substrate-free HfO2 film 8 cation layers thick, cut parallel to the (100) plane of the tetragonal P42/nmc crystal, indexed on a 3.6 × 3.6 × 5.2 Å cell, with 3 NH3 taken up on each face per 37 Å² cell / PBEsol on r2SCAN+rVV10 geometries (remark: not checked against measurements; some molecules are loosely bound and turn easily; sensitive to the arrangement of H) / magnitude of the difference between its faces' vacuum levels 0.05 eV
substrate-free ZrO2 film 6 cation layers thick, cut parallel to the (010) plane of the monoclinic P21/c crystal, with 2 × (O replaced by NH) on each face per 27 Å² cell / HSE06 on r2SCAN+rVV10 geometries (remark: not checked against measurements; sensitive to the arrangement of H) / magnitude of the difference between its faces' vacuum levels 0.00 eV / change in ionisation energy from the bare film (from the bulk band edge, mean of both faces) -2.24 eV
substrate-free Hf0.5Zr0.5O2 film 8 cation layers thick, cut parallel to the (112) plane of the tetragonal P42/nmc crystal, indexed on a 3.6 × 3.6 × 5.2 Å cell, Hf and Zr in alternate planes, with 3 × (O replaced by NH) on each face per 37 Å² cell / PBEsol on r2SCAN+rVV10 geometries (remark: not checked against measurements; sensitive to the arrangement of H) / magnitude of the difference between its faces' vacuum levels 0.01 eV
freestanding anatase (I41/amd) TiO2 (110) slab with 12 cation layers, with 1 H2O taken up on each face per 25 Å² cell / HSE06 on r2SCAN+rVV10 geometries (remark: not checked against measurements; sensitive to the arrangement of H) / magnitude of the difference between its faces' vacuum levels 0.00 eV / change in ionisation energy from the bare film (from the bulk band edge, mean of both faces) 0.67 eV
8-cation-layer α-Al2O3(01-12) slab (corundum, R-3c) in vacuum, indexed on a 4.8 × 4.8 × 13.0 Å cell, with 1 HF taken up on each face per 24 Å² cell / LDA on r2SCAN+rVV10 geometries (remark: not checked against measurements; sensitive to the arrangement of H) / magnitude of the difference between its faces' vacuum levels 0.00 eV
β-Ga2O3 film (C2/m phase, (001) orientation, free-standing, 6 cation layers), indexed on a 12.2 × 3.0 × 5.8 Å cell, 2×1 cell, with 2 HCl taken up on each face per 37 Å² cell / PBEsol on r2SCAN+rVV10 geometries (remark: not checked against measurements; sensitive to the arrangement of H) / magnitude of the difference between its faces' vacuum levels 0.00 eV
(10-10) slab in vacuum with 6 cation layers cleaved from bulk wurtzite ZnO (space group P6_3mc), 2×1 cell, with 5 H2O taken up on each face per 34 Å² cell / LDA on r2SCAN+rVV10 geometries (remark: not checked against measurements; some molecules are loosely bound and turn easily; sensitive to the arrangement of H) / magnitude of the difference between its faces' vacuum levels 0.01 eV